Simulation summary

| Compound | Case | Method | Remark | Si-29 contact hyperfine constant [MHz] | Axial component b of the ²⁹Si hyperfine tensor (A∥ = a + 2b) [MHz] |
|---|---|---|---|---|---|
| 4H-SiC | Pt at an interstitial site, 4H polytype, charge -1, spin 1/2, about C1 symmetry, nucleus: Si with 4 C at 1.84 to 1.89 Å, 2.98 Å from the atom with the most spin | PBEsol on HSE06 geometries | rough, as it's sensitive to the k-mesh; the isotropic part lacks core polarization | -21.9 | -1.45 |